Simulation summary

crystal, space group, theory, area-weighted mean surface energy from the Wulff construction [J/m^2], fraction of the Wulff shape covered by the predominant {hkl} family [%], flatness of the crystal's equilibrium form, elongation of the equilibrium crystal shape, equilibrium crystal shape (ECS) sphericity Ψ, energy of formation for a particle 5 nanometres in size [eV per atom]
KTa₃₀W₄Sb₄, P4/mmm, r2SCAN+rVV10, 0.93, 74, 5.12, 1, 0.60, 0.157